Computed values

Within HSE06 with spin-orbit coupling where it matters, at 300 K, CdMgTe4Zn2 in Pm (carriers: both) is found to have a density-of-states mass of the electrons in HSE06 of 0.14 mₑ and a density-of-states mass of the holes in HSE06 of 0.48 mₑ.
Within HSE06 with spin-orbit coupling where it matters, at 300 K, LuCuZn2Te4 in R3m is found to have a density-of-states mass of the electrons in HSE06 of 1.63 mₑ.
LiBiSe2 in Fd-3m was studied in HSE06 with spin-orbit coupling where it matters, at 300 K, where its density-of-states mass of the electrons in HSE06 equals 0.76 mₑ.
Within HSE06 hybrid DFT, SrGd2O4 in Pnma (remark: without spin-orbit coupling) is found to have a density-of-states mass of the electrons in HSE06 of 0.88 mₑ, a complexity factor of the electrons in HSE06 of 1, an electron mass in HSE06, in the lightest direction of 0.60 mₑ, an electron mass in HSE06, in the heaviest direction of 1.32 mₑ, a least vertical distance from the electrons' band to the next, near its edge, in HSE06 of 0.36 eV and an assured complexity factor of the electrons in HSE06 of 1.
AlGaGe2Si4Te2 in R-3m was studied in HSE06 with spin-orbit coupling where it matters, at 300 K, where its density-of-states mass of the electrons in HSE06 equals 1.82 mₑ.
Pb12Bi2Se15 in I4/m (carriers: electrons) was studied in HSE06 with spin-orbit coupling where it matters, at 300 K, where its density-of-states mass of the electrons in HSE06 equals 0.55 mₑ.
Ag2BeSiO4 in Pc was studied in HSE06 hybrid DFT, where its density-of-states mass of the electrons in HSE06 equals 0.44 mₑ, its complexity factor of the electrons in HSE06 equals 1, its electron mass in HSE06, in the lightest direction equals 0.38 mₑ, its electron mass in HSE06, in the heaviest direction equals 0.51 mₑ, its assured complexity factor of the electrons in HSE06 equals 1 and its assured density-of-states mass of the electrons in HSE06 equals 0.44 mₑ.
Within HSE06 with spin-orbit coupling where it matters, at 300 K, I2MgSb2 in R-3m (carriers: electrons) is found to have a density-of-states mass of the electrons in HSE06 of 2.06 mₑ.
AlC4NSi4 in R3m was studied in HSE06 with spin-orbit coupling where it matters, at 300 K, where its density-of-states mass of the electrons in HSE06 equals 1.20 mₑ.
Within HSE06 with spin-orbit coupling where it matters, at 300 K, AsIn3S3 in Cm is found to have a density-of-states mass of the electrons in HSE06 of 0.16 mₑ.
Within HSE06 with spin-orbit coupling where it matters, at 300 K, InP is found to have a density-of-states mass of the electrons in HSE06 of 0.09 mₑ.
Within HSE06 with spin-orbit coupling where it matters, at 300 K, In11N12Y in Cmc21 is found to have a density-of-states mass of the electrons in HSE06 of 0.12 mₑ.
Within HSE06 with spin-orbit coupling where it matters, at 300 K, BeNaP in P63/mmc is found to have a density-of-states mass of the electrons in HSE06 of 2.26 mₑ.
BeGaNS in P3m1 was studied in HSE06 with spin-orbit coupling where it matters, at 300 K, where its density-of-states mass of the electrons in HSE06 equals 0.30 mₑ.
Within HSE06 with spin-orbit coupling where it matters, at 300 K, ScSbSe2S in Pnma (carriers: electrons) is found to have a density-of-states mass of the electrons in HSE06 of 1.36 mₑ.
ordered ZrSe2.5S0.5 in Pm (carriers: electrons) was studied in HSE06 with spin-orbit coupling where it matters, at 300 K, where its density-of-states mass of the electrons in HSE06 equals 1.06 mₑ.